First-principles data

| crystal | method | remark | result |
|---|---|---|---|
| amorphous Zr26.2W5.4O68.5 | r2SCAN+rVV10 | a learned potential made the glass | density (d) 5.730 g/cm³; elastic modulus 118 GPa; cation coordination number (mean) 6.31; average bond distance 2.091 Å; formation energy per atom (E_form) -3.36 eV per atom |
| amorphous Ta79Cu15Ti6 | DFT-r2SCAN | a learned potential made the glass | density (d) 14.76 g/cm³; mean coordination number 12.6; average bond distance 2.935 Å; formation energy per atom (E_form) 0.164 eV per atom |
| amorphous tin-germanium-arsenic-selenium (5 at.% Sn, 31 at.% Ge, 22 at.% As and 42 at.% Se) | r2SCAN+rVV10 | a learned potential made the glass | density (d) 4.814 g/cm³; elastic modulus 30.9 GPa; mean coordination number 2.94; average bond distance 2.482 Å; formation energy per atom (E_form) -0.103 eV per atom |
| amorphous germanium-antimony-phosphorus-selenium (23 at.% Ge, 31 at.% Sb, 7 at.% P and 39 at.% Se) | r2SCAN+rVV10 | a learned potential made the glass | density (d) 5.182 g/cm³; elastic modulus 29.4 GPa; mean coordination number 2.95; average bond distance 2.589 Å; formation energy per atom (E_form) -0.0515 eV per atom |